First-principles data

At the DFT-HSE06 level, cubic MgSnF6 (magnesium hexafluorostannate) (Fm-3m) shows a calculated min. direct gap of 7.559 eV.

At the evGW@r2SCAN level, monoclinic ordered MoSe0.25Te1.75 (Cm) shows a calculated min. direct gap of 1.413 eV.

At the DD-r2SCANH level, monoclinic Al2 S1 Se2 (Cc) shows a calculated min. direct gap of 4.437 eV.

At the DD-r2SCANH level, orthorhombic Be2 Cd1 S2 Se1 (Imm2) shows a calculated min. direct gap of 3.196 eV.